CaCoRuC2 [I-4m2, No. 119]
functional: r2SCAN meta-GGA
interband ε2 (3 eV): 13
interband ε2 (5 eV): 10

Ba3Ag9Al2 [Immm, No. 71]
functional: r2SCAN meta-GGA
interband ε2 (0.5 eV): 66
interband ε2 (0.75 eV): 47
interband ε2 (1 eV): 34
interband ε2 (1.25 eV): 23
interband ε2 (1.5 eV): 18
interband ε2 (2 eV): 11

RbCH4 [Pnma, No. 62]
functional: r2SCAN+rVV10
interband ε2 (0.5 eV): 0.01
interband ε2 (0.75 eV): 2.8
interband ε2 (1 eV): 11
interband ε2 (1.25 eV): 2.8
interband ε2 (1.5 eV): 1.2
interband ε2 (2 eV): 0.19

RuIr2 [I4/mmm, No. 139]
functional: r2SCAN meta-GGA
interband ε2 (0.5 eV): 161
interband ε2 (0.75 eV): 68
interband ε2 (1 eV): 53
interband ε2 (1.25 eV): 45
interband ε2 (1.5 eV): 44
interband ε2 (2 eV): 39

Ca2Ir4Ga3Ge [P-4m2]
functional: r2SCAN meta-GGA
interband ε2 (0.5 eV): 68
interband ε2 (0.75 eV): 37
interband ε2 (1 eV): 26
interband ε2 (1.25 eV): 25
interband ε2 (1.5 eV): 29
interband ε2 (2 eV): 24

CeNi2Si2 [I4/mmm]
functional: r2SCAN meta-GGA
interband ε2 (3 eV): 11
interband ε2 (5 eV): 8.5

La4RhPt3 [Pmm2, No. 25]
functional: r2SCAN meta-GGA
interband ε2 (0.5 eV): 38
interband ε2 (0.75 eV): 22
interband ε2 (1 eV): 13
interband ε2 (1.25 eV): 15
interband ε2 (1.5 eV): 13
interband ε2 (2 eV): 19

SrY2Mg3 [P4/mmm]
functional: r2SCAN meta-GGA
interband ε2 (3 eV): 9.1
interband ε2 (5 eV): 4.4

PdAu3Ga3 [C2/m]
functional: r2SCAN meta-GGA
interband ε2 (3 eV): 10
interband ε2 (5 eV): 5.9

HfNiRhIr [Pmmm, No. 47]
functional: r2SCAN meta-GGA
interband ε2 (0.5 eV): 35
interband ε2 (0.75 eV): 45
interband ε2 (1 eV): 40
interband ε2 (1.25 eV): 33
interband ε2 (1.5 eV): 24
interband ε2 (2 eV): 17

CaLaPdPt [Amm2, No. 38]
functional: r2SCAN meta-GGA
interband ε2 (0.5 eV): 40
interband ε2 (0.75 eV): 21
interband ε2 (1 eV): 12
interband ε2 (1.25 eV): 17
interband ε2 (1.5 eV): 19
interband ε2 (2 eV): 13

BaSrZn2Si2 [P-3m1, No. 164]
functional: r2SCAN meta-GGA
interband ε2 (3 eV): 10
interband ε2 (5 eV): 7.2